Formula  Symmetry  System  Theory  Shortest F–P bond length, q = +1 [angstrom]
InAl3P4  P-43m  interstitial F, an ordered alloy  DFT (r2SCAN)  1.81